{"compound": "interstitial O near the interface of amorphous Al2O3 on amorphous SiO2", "system": "2.6 Å into the amorphous Al2O3 from interface 1, bonded to 1 Al + 1 Si at charge +1, bonded to 1 Al + 1 Si at charge -2", "method": "HISS", "remark": "one site in one model; includes a wider rearrangement of the stack; the defect moves or rebonds away from this site; not converged with the cell's size; its depth differs with its charge; the same calculation in HSE06 missed its lab check", "(+1/-1) charge transition level above the a-Al₂O₃ VBM [eV]": 1.51}
{"compound": "Ga interstitial near the amorphous Al₂O₃/amorphous InGaZn₄O₇ interface", "system": "d = 0.2 Å into a-Al₂O₃ (interface 1), coordination 4 O for charge +3 and 3 O + 2 Zn for charge +1", "method": "HSE06", "remark": "one site in one model; one charge is only metastable; includes a wider rearrangement of the stack; the defect moves or rebonds away from this site; not converged with the cell's size; its depth differs with its charge; this method missed its lab check", "(+3/+1) charge transition level above the a-Al₂O₃ VBM [eV]": 2.35, "energy from the +3/+1 transition level up to the amorphous Al₂O₃ CBM [eV]": 3.08}